First-principles data

Calculations on Si_In (site 2 of 2) in In₄AlSb₅ in F222 (1 in 12) with r2SCAN meta-GGA yield a theoretical largest gap near EF of 0.230 eV and a theoretical energy separation between the highest filled and lowest empty states of 0.000 eV.
Calculations on the Sc₂CoGa (110) surface in Fm3̄m (9.0 Å film) with HSE06 hybrid DFT (remark: not the ground state; doubtful) yield an E_vac − EF of 3.74 eV.
Calculations on the BaAlSnH (112̄0) surface in P3m1 (9.1 Å film) with r2SCAN+rVV10 yield a theoretical energy band gap of 0.66 eV.
Calculations on W₂SeTe₃ in P2₁/m with r2SCAN+rVV10 yield an electron effective mass of 0.52 mₑ.
Calculations on Ni substituting for Hg in HgO in P3221 (1 in 12) with HSE06 hybrid DFT (remark: doubtful: it includes the strain energy of another functional's geometry) yield a substitution energy of -1.24 eV.
With rev-vdW-DF2, we obtain for Cd_Al in V₂Ir₃Al in P4/mmm (1 in 4) a D(E) averaged from about 0.4 eV below to about 0.4 eV above EF of 0.832 states/eV per atom.
With HSE06 hybrid DFT, we obtain for YPdAs in P31m a theoretical energy separation between the highest filled and lowest empty states of 0.060 eV.
Calculations on Zn_Au (site 3 of 4) in Au₄Ga₃Sb₃ in P3m1 (1 in 12) with r2SCAN meta-GGA yield a D(E) averaged from about 0.4 eV below to about 0.4 eV above EF of 0.344 states/eV per atom.
Calculations on SrZnCdGa₂ in C2 with r2SCAN meta-GGA yield a D(E) averaged from about 0.4 eV below to about 0.4 eV above EF of 0.331 states/eV per atom.
Calculations on a (001)-cut slab of PbF₃ (about 9 Å thick, with Cl for the outermost F) with HISS yield a theoretical energy band gap of 3.82 eV.
Calculations on Sc₄MnAl₃ in P4/mmm with DFT (PBEsol) yield a D(E) averaged from about 0.4 eV below to about 0.4 eV above EF of 0.696 states/eV per atom, a spin polarisation in the vicinity of the Fermi level of -34.27 % and a largest on-site spin moment of 1.166 Bohr magnetons.
With BEEF-vdW, we obtain for the (110) surface of Ba2Pt3 in Cmce (4.9 Å film) (remark: doubtful: it includes the strain energy of another functional's geometry) a γ_surf of 0.81 J/m².
Calculations on LaYNi₄Ga₂ in P6̄m2 with r2SCAN meta-GGA yield a D(E) averaged from about 0.4 eV below to about 0.4 eV above EF of 0.619 states/eV per atom.
Calculations on a neutral Ta-on-Zr antisite (site 1 of 2) in a sheet of Zr2TaSnSe8 (36-atom cell) with DFT (PBEsol) yield an E_vac − EF of 5.34 eV.
Experimentally, Ni (Fm-3m) has a mean surface energy of 1.86 J/m² (in ultra high vacuum or helium). With DFT (PBEsol), we obtain for the hexagonal close-packed Ni (112̄0) surface (6.1 Å film) a γ_surf of 2.67 J/m².
With DFT-LDA, we obtain for the Ni₂Zn₂Ge (101̄0) surface in P3̄m1 (6.8 Å film) (remark: doubtful: it includes the strain energy of another functional's geometry) a γ_surf of 1.96 J/m².
With HSE06 hybrid DFT, we obtain for V_Ca⁰ (14-fold site) in Ca₅P₃H in P6₃/mcm (36-atom cell, from the pure elements) (remark: doubtful: it includes the strain energy of another functional's geometry) an E_form of 3.83 eV.
Calculations on the (100) surface of Co3NiCu3 in I4mm (5.0 Å film) with r2SCAN meta-GGA yield a total magnetic moment per atom of 0.95 Bohr magnetons per atom.
With DFT (PBEsol), we obtain for FePtCu₂ in P4mm an a of 2.675 Å, a c lattice constant of 6.931 Å, a volumetric mass density of 12.66 g/cc, an average nearest-neighbor distance of 2.527 Å and a minimum nearest-neighbour distance of 2.486 Å.
Calculations on Ta4ReMo2Ir in Pmmm with DFT (PBEsol) yield a polycrystalline transverse sound velocity of 2.742 km/s and a ΘD (elastic) of 361.4 K.
With r2SCAN meta-GGA, we obtain for Y₄Cd₄Al₃Ga in Imm2 a ΔEf of -0.47 eV per atom.
Calculations on the Ba₂GeO₂Te₂ (010) surface in P2₁/m (9.6 Å film) with r2SCAN meta-GGA yield an E_vac − E_VBM of 5.09 eV.
With r2SCAN+SOC, we obtain for Sc_La⁰ in La₃Y₃ScSe₈ in R3̄m (30-atom cell, from the pure elements) (remark: doubtful: it includes the strain energy of another functional's geometry) an E_form of 1.25 eV.
Calculations on Cl_C (site 1 of 2) in Ta₄AlC₃ MAX phase (4.17% Cl) with r2SCAN meta-GGA yield an a of 3.144 Å, a c lattice constant of 24.25 Å, an average distance from the dopant site to its 6 nearest neighbors of 2.508 Å and a relative change in volume per atom of 1.630 %.
Calculations on the Sc₂Cu₂In (100) surface in P4/mbm (3.6 Å film) with SCAN+rVV10 (remark: doubtful: it includes the strain energy of another functional's geometry) yield a γ_surf of 1.68 J/m².
Calculations on Ag₄GeSb₃ in Pm3̄m with r2SCAN meta-GGA yield a D(E) averaged from about 0.4 eV below to about 0.4 eV above EF of 0.476 states/eV per atom.
With PET-OMat-S (machine-learned potential), we obtain for Ir₅ZnAl₄ in P4/mmm (remark: without LO-TO splitting) an ω_max(Γ) of 423 cm^-1.
With DFT (PBEsol), we obtain for Pb_Sb (4-fold site) in Ba₂Cu₄AsSb₃ in C222 (1 in 9) a D(E) averaged from about 0.4 eV below to about 0.4 eV above EF of 0.330 states/eV per atom.
Calculations on Co₂Fe in I4/mcm with MACE-MPA-0 (machine-learned potential) yield a ΔEf of 0.28 eV per atom.
With DFT-LDA, we obtain for As_S (site 2 of 4) in Zr₂TiSnS₈ in P2/m (1 in 16) a substitution energy of 2.58 eV.
With DFT-LDA, we obtain for Snᵢ⁰ in Pb₃SnS₄ in Pm (32-atom cell, from the pure elements) (remark: doubtful: it includes the strain energy of another functional's geometry) an E_form of 1.46 eV.
With PET-OMat-S (machine-learned potential), we obtain for V_Ga⁰ in Hf₄ZnGaN₂ in P6̄m2 (32-atom cell, from the pure elements) an E_form of 2.60 eV.